{"compound": "Ga₅Au₃La₂", "space_group": "P4̄m2", "system": "neutral La on the Ga site (site 1 of 4), 30-atom cell", "method": "DFT (r2SCAN)", "mean radial shift ⟨Δr⟩ of the defect's first neighbours (negative if inward) [angstrom]": 0.118, "largest atomic shift in the host crystal [angstrom]": 0.264}
{"compound": "ordered In₀.₄Al₀.₆P₀.₄As₀.₆", "space_group": "Imm2", "system": "neutral Al on the P site (next to 4 Al), 30-atom cell", "method": "DFT (r2SCAN)", "mean radial shift ⟨Δr⟩ of the defect's first neighbours (negative if inward) [angstrom]": 0.137, "largest atomic shift in the host crystal [angstrom]": 0.199}
{"compound": "Ta₂Ba₃NaO₉", "space_group": "P3̄m1", "system": "neutral Ba vacancy (site 2 of 2), 45-atom cell", "method": "DFT (r2SCAN)", "mean radial shift ⟨Δr⟩ of the defect's first neighbours (negative if inward) [angstrom]": 0.124, "largest atomic shift in the host crystal [angstrom]": 0.171}
{"compound": "GaZn₃Au₄Ba₂", "space_group": "P4̄m2", "system": "neutral Zn vacancy (4-fold site), 30-atom cell", "method": "DFT (r2SCAN)", "mean radial shift ⟨Δr⟩ of the defect's first neighbours (negative if inward) [angstrom]": 0.068, "largest atomic shift in the host crystal [angstrom]": 0.108}
{"compound": "ZrHg₃S₂Cl₆", "space_group": "P2₁/c", "system": "neutral Cl on the S site, 48-atom cell", "method": "DFT (PBEsol)", "mean radial shift ⟨Δr⟩ of the defect's first neighbours (negative if inward) [angstrom]": 0.163, "largest atomic shift in the host crystal [angstrom]": 0.594}
{"compound": "ScLaC", "space_group": "Pmmn", "system": "neutral C vacancy, 36-atom cell", "method": "DFT (r2SCAN)", "mean radial shift ⟨Δr⟩ of the defect's first neighbours (negative if inward) [angstrom]": 0.094, "largest atomic shift in the host crystal [angstrom]": 0.114}
{"compound": "LaTa2Ru3", "space_group": "P4/mmm", "system": "neutral La vacancy, 24-atom cell", "method": "DFT (r2SCAN)", "mean radial shift ⟨Δr⟩ of the defect's first neighbours (negative if inward) [angstrom]": 0.005, "largest atomic shift in the host crystal [angstrom]": 0.036}
{"compound": "Zn₂Co₂Cr", "space_group": "I4/mmm", "system": "neutral Zn vacancy, 25-atom cell", "method": "DFT (r2SCAN)", "mean radial shift ⟨Δr⟩ of the defect's first neighbours (negative if inward) [angstrom]": -0.035, "largest atomic shift in the host crystal [angstrom]": 0.077}
{"compound": "Co₈WNbTa₂", "space_group": "P3m1", "system": "neutral Ta vacancy (next to 12 Co, 3 Ta and 1 W), 36-atom cell", "method": "DFT (r2SCAN)", "mean radial shift ⟨Δr⟩ of the defect's first neighbours (negative if inward) [angstrom]": -0.048, "largest atomic shift in the host crystal [angstrom]": 0.204}
{"compound": "Ga₅Rh₂", "space_group": "P1̄", "system": "neutral Ga vacancy (9-fold site), 28-atom cell", "method": "DFT (r2SCAN)", "mean radial shift ⟨Δr⟩ of the defect's first neighbours (negative if inward) [angstrom]": -0.114, "largest atomic shift in the host crystal [angstrom]": 0.343}
{"compound": "ordered TiMoS₂.₅Te₁.₅", "space_group": "P3m1", "system": "neutral Te vacancy (site 3 of 3), 36-atom cell", "method": "r2SCAN+rVV10", "mean radial shift ⟨Δr⟩ of the defect's first neighbours (negative if inward) [angstrom]": -0.008, "largest atomic shift in the host crystal [angstrom]": 0.066}
{"compound": "BaCaAu2As2", "space_group": "P-3m1", "system": "neutral Au vacancy, 24-atom cell", "method": "DFT (r2SCAN)", "mean radial shift ⟨Δr⟩ of the defect's first neighbours (negative if inward) [angstrom]": -0.060, "largest atomic shift in the host crystal [angstrom]": 0.103}
{"compound": "Rh₃Ir₃Mo₂", "space_group": "P6̄m2", "system": "neutral Mo vacancy (site 2 of 2), 24-atom cell", "method": "DFT (r2SCAN)", "mean radial shift ⟨Δr⟩ of the defect's first neighbours (negative if inward) [angstrom]": -0.002, "largest atomic shift in the host crystal [angstrom]": 0.043}
{"compound": "Al₄Cu₅Co", "space_group": "C2/m", "system": "neutral Cu vacancy (next to 6 Al and 4 Cu), 30-atom cell", "method": "DFT (r2SCAN)", "mean radial shift ⟨Δr⟩ of the defect's first neighbours (negative if inward) [angstrom]": -0.058, "largest atomic shift in the host crystal [angstrom]": 0.177}
{"compound": "Ge15C", "space_group": "P1", "system": "neutral Ge vacancy (site 3 of 15), 32-atom cell", "method": "DFT (r2SCAN)", "mean radial shift ⟨Δr⟩ of the defect's first neighbours (negative if inward) [angstrom]": -0.274, "largest atomic shift in the host crystal [angstrom]": 0.454}
{"compound": "NiCoAs", "space_group": "Pnma", "system": "neutral As vacancy, 24-atom cell", "method": "DFT (PBEsol)", "mean radial shift ⟨Δr⟩ of the defect's first neighbours (negative if inward) [angstrom]": -0.102, "largest atomic shift in the host crystal [angstrom]": 0.498}
{"compound": "ordered In₀.₅Ga₀.₅Se₀.₁₂₅Te₀.₈₇₅", "space_group": "Pm", "system": "neutral Ga vacancy (site 1 of 4), 32-atom cell", "method": "r2SCAN+D3(BJ)", "mean radial shift ⟨Δr⟩ of the defect's first neighbours (negative if inward) [angstrom]": -0.575, "largest atomic shift in the host crystal [angstrom]": 1.632}
{"compound": "Co₂Sc", "space_group": "Fd3̄m", "system": "neutral Co vacancy, 24-atom cell", "method": "DFT (r2SCAN)", "mean radial shift ⟨Δr⟩ of the defect's first neighbours (negative if inward) [angstrom]": -0.025, "largest atomic shift in the host crystal [angstrom]": 0.029}